LAK on r2SCAN geometries gives an In atom (neighbours O at 2.05, 2.12, 2.17, 2.17 and 2.20 Å; nearest metal Zn at 2.96 Å; 2.46 Å from the defect) at an O vacancy (charge +2; the missing O was bonded to 3 In; nearest metals In at 2.3 Å, In at 2.5 Å, In at 3.0 Å, In at 3.2 Å and In at 3.3 Å) in amorphous In-Ga-Zn oxide (In:Ga:Zn = 5:1:6) (remark: such values missed their lab check, which had only other elements; a learned potential made the glass; includes a lasting rearrangement of the glass; the sign means little, as η is near 1) a nuclear quadrupole interaction constant C_Q(¹¹⁵In) of 301 MHz and an asymmetry parameter of the nuclear quadrupole interaction of 0.91.